Compound	Case	Functional	Remark	Thermodynamic threshold (T = 0 K) [eV]
the gas-phase dissociative electron attachment e⁻ + n-C6H14 → CH3CH2CH2CH2CH2⁻ + CH3	parent molecule: hexane	r2SCAN-D4//ωB97X-D3(BJ)	not checked against measurements	3.60
gas-phase dissociative ionization e⁻ + AuMe(PF3) → AuMe⁺ + PF3 + 2 e⁻	-	B2GP-PLYP-D3(BJ)//ωB97X-D3(BJ)	not checked against measurements	10.97
dipolar dissociation (DD) channel e⁻ + WCl5(C2H4) → Cl⁻ + [WCl4(C2H4)]⁺ + e⁻ (gas phase)	-	B2GP-PLYP-D3(BJ)//ωB97X-D3(BJ)	not checked against measurements	7.00
Os(OH)2⁻ + OH channel of dissociative attachment to Os(OH)3 in the gas phase	-	PBE0-D3(BJ)//ωB97X-D3(BJ)	not checked against measurements	2.05
e + TiHF2 → F + TiHF+ + 2e (dissociative ionization, gas phase)	-	PBE0-D3(BJ)//ωB97X-D3(BJ)	not checked against measurements	13.89
gas-phase ion-pair formation e⁻ + AgMe → Ag⁺ + CH3⁻ + e⁻	-	r2SCAN-D4//ωB97X-D3(BJ)	not checked against measurements	9.66
dipolar dissociation (DD) channel e⁻ + HfH2Cl2 → H⁻ + [HfHCl2]⁺ + e⁻ (gas phase)	-	B2GP-PLYP-D3(BJ)//ωB97X-D3(BJ)	not checked against measurements	10.28
the gas-phase dissociative ionization e⁻ + Te(OH) → Te⁺ + OH + 2 e⁻	-	CCSD(T)//ωB97X-D3(BJ)	not checked against measurements	11.46
gas-phase dissociative electron attachment e⁻ + Zr(OtBu)4 → Zr(OtBu)3⁻ + OtBu	-	B2GP-PLYP-D3(BJ)//ωB97X-D3(BJ)	not checked against measurements	4.83
gas-phase dissociative ionization e⁻ + SnMeF2 → SnF2⁺ + CH3 + 2 e⁻	-	r2SCAN-D4//ωB97X-D3(BJ)	not checked against measurements	11.63
gas-phase dissociative ionization e⁻ + SnH2(NHMe2) → SnH2 + HNMe2⁺ + 2 e⁻	-	PBE0-D3(BJ)//ωB97X-D3(BJ)	not checked against measurements	9.11
gas-phase dissociative electron attachment e⁻ + GaF3(PMe3) → GaF2(PMe3) + F⁻	-	PBE0-D3(BJ)//ωB97X-D3(BJ)	not checked against measurements	2.27
the gas-phase dissociative ionization e⁻ + YMe2 → YMe + CH3⁺ + 2 e⁻	-	r2SCAN-D4//ωB97X-D3(BJ)	not checked against measurements	12.78
the gas-phase dissociative electron attachment e⁻ + Ir(OH) → Ir⁻ + OH	-	PBE0-D3(BJ)//ωB97X-D3(BJ)	not checked against measurements	1.81
the gas-phase dissociative ionization e⁻ + Ti(OMe) → Ti⁺ + OCH3 + 2 e⁻	-	ωB97M-V//ωB97X-D3(BJ)	not checked against measurements; unsure, as CCSD(T) disagrees; a ground state's spin is unsure	10.40
dipolar dissociation (DD) channel e⁻ + SF3Cl → F⁻ + [SF2Cl]⁺ + e⁻ (gas phase)	-	ωB97M-V//ωB97X-D3(BJ)	not checked against measurements	8.51
electron-impact dissociative attachment of CFClI gas forming CFCl and I⁻	-	CCSD(T)//ωB97X-D3(BJ)	not checked against measurements	-1.79
the gas-phase dissociative electron attachment e⁻ + La(SiH3)Cl2 → La(SiH3)Cl⁻ + Cl	-	ωB97M-V//ωB97X-D3(BJ)	not checked against measurements	4.06
gas-phase dissociative electron attachment e⁻ + ScCl3(NHMe2) → ScCl3⁻ + HNMe2	-	r2SCAN-D4//ωB97X-D3(BJ)	not checked against measurements	-0.05
electron-impact dissociative attachment of RhS2 gas forming RhS and S⁻	-	PBE0-D3(BJ)//ωB97X-D3(BJ)	not checked against measurements; a ground state's spin is unsure; a species has a lower, rearranged form	1.16
gas-phase dissociative electron attachment e⁻ + MoCp(CO)2 → MoCp(CO)⁻ + CO	-	PBE0-D3(BJ)//ωB97X-D3(BJ)	not checked against measurements; a ground state's spin is unsure	1.44
gas-phase dissociative electron attachment e⁻ + InCl2(OPh) → InCl2⁻ + OPh	-	ωB97M-V//ωB97X-D3(BJ)	not checked against measurements	-1.09
the gas-phase dissociative ionization e⁻ + FeF2(CO) → FeF(CO) + F⁺ + 2 e⁻	-	PBE0-D3(BJ)//ωB97X-D3(BJ)	not checked against measurements	22.11
dipolar dissociation (DD) channel e⁻ + TiOI2 → I⁻ + [TiOI]⁺ + e⁻ (gas phase)	-	B2GP-PLYP-D3(BJ)//ωB97X-D3(BJ)	not checked against measurements	8.02